ZrO₂ in the monoclinic P21/c phase, La substituting on 3.12% of cation sites and F on 1.56% of anion sites (stress-free, one quasi-random Zr31LaO63F cell) was studied in DFT-PBEsol (remark: not checked against measurements), where its mean electronic dielectric constant equals 5.25.
cation-codoped polar orthorhombic HfO₂ containing Si (3.12% of cation sites) and Sn (3.12% of cation sites) (stress-free, one quasi-random Hf30SiSnO64 cell) was studied in DFT-HSE06 (remark: not checked against measurements), where its mean electronic dielectric constant equals 4.37.
Within r2SCAN+rVV10, Hf₀.₂₅Zr₀.₇₅O₂ (polar orthorhombic Pca2₁) doped with Sc on 6.25% of the cation sublattice and charge-balanced by vacancies on 1.56% of O sites (stress-free, one quasi-random Zr23Hf7Sc2O63 cell) (remark: not checked against measurements) is found to have a mean electronic dielectric constant of 4.93.
Within DFT-HSE06, dual cation-doped m-HfO₂ (P21/c) with Al on 6.25% and Ti on 3.12% of cation sites and charge-compensating vacancies on 1.56% of O sites (stress-free, one quasi-random Hf29Al2TiO63 cell) (remark: not checked against measurements) is found to have a mean electronic dielectric constant of 4.21.
Within DFT-PBEsol, polar orthorhombic HfO₂ (space group 29) with a cation-site Zr fraction of 50% (stress-free, one quasi-random Hf16Zr16O64 cell) (remark: not checked against measurements) is found to have a mean electronic dielectric constant of 5.33.
Within r2SCAN+rVV10, Hf₀.₅Zr₀.₅O₂ (polar orthorhombic Pca2₁) doped with Ba on 6.25% of the cation sublattice and charge-balanced by vacancies on 3.12% of O sites (stress-free, one quasi-random Hf15Zr15Ba2O62 cell) (remark: not checked against measurements) is found to have a mean electronic dielectric constant of 4.83.
P21/c ZrO₂ with 3.12% of the cations replaced by Ca and 3.12% by Mo (stress-free, one quasi-random Zr30CaMoO64 cell) was studied in DFT-r2SCAN (remark: not checked against measurements), where its mean electronic dielectric constant equals 4.93.
t-phase (P42/nmc) HfO₂ containing 6.25 at.% Al on a cation basis and compensating V_O on 1.56% of the O sites, with Al successively filling adjacent cation planes parallel to (001) of the polar phase (stress-free, Hf30Al2O63 cell) was studied in DFT-r2SCAN (remark: not checked against measurements; the tetragonal cell is distorted, and is tetragonal only on average), where its mean electronic dielectric constant equals 4.60.
tin-doped tetragonal-phase ZrO₂ (P42/nmc), doping level 37.5% of cation sites (stress-free, one quasi-random Zr20Sn12O64 cell) was studied in DFT-r2SCAN (remark: not checked against measurements), where its mean electronic dielectric constant equals 4.75.
Within DFT-HSE06, o-HfO₂:Si (Pca2₁, 12.5% of cations) with the dopants filling successive neighbouring cation planes stacked along [100] (stress-free, Hf28Si4O64 cell) (remark: not checked against measurements) is found to have a mean electronic dielectric constant of 4.31.
Within r2SCAN+rVV10, cation-codoped polar orthorhombic HfO₂ containing La (3.12% of cation sites) and Nb (3.12% of cation sites) (stress-free, one quasi-random Hf30LaNbO64 cell) (remark: not checked against measurements) is found to have a mean electronic dielectric constant of 4.79.
Within DFT-PBEsol, tetragonal (P42/nmc) ZrO₂ co-doped with 3.12 at.% Zn and 3.12 at.% Mo (cation basis) (stress-free, one quasi-random Zr30ZnMoO64 cell) (remark: not checked against measurements) is found to have a mean electronic dielectric constant of 5.63.
Within r2SCAN+rVV10, titanium-doped tetragonal-phase HfO₂ (P42/nmc), doping level 6.25% of cation sites (clamped to the polar phase's (001) plane at -2% biaxial strain, in its own lowest orientation, one quasi-random Hf30Ti2O64 cell) (remark: not checked against measurements; the tetragonal cell is distorted, and is tetragonal only on average) is found to have a mean electronic dielectric constant of 4.79.
t-phase (P42/nmc) ZrO₂ containing 12.5 at.% Y on a cation basis and compensating V_O on 3.12% of the O sites, with Y successively filling adjacent cation planes parallel to (001) of the polar phase (stress-free, Zr28Y4O62 cell) was studied in r2SCAN+rVV10 (remark: the tetragonal cell is distorted, and is tetragonal only on average; the cell is held, and may deform if free; the atoms moved further after the cell was relaxed, which leaves some stress), where its mean electronic dielectric constant equals 4.93.
Within r2SCAN+rVV10, tetragonal P42/nmc ZrO₂ (clamped to the polar phase's (011) plane at 0% biaxial strain, in its own lowest orientation) (remark: not checked against measurements) is found to have a mean electronic dielectric constant of 5.08.
Within r2SCAN+rVV10, Hf₀.₅Zr₀.₅O₂ in the tetragonal P42/nmc structure with V replacing 12.5% of the cations and N replacing 6.25% of the anions (stress-free, one quasi-random Hf14Zr14V4O60N4 cell) (remark: not checked against measurements; the tetragonal cell is distorted, and is tetragonal only on average) is found to have a mean electronic dielectric constant of 5.31.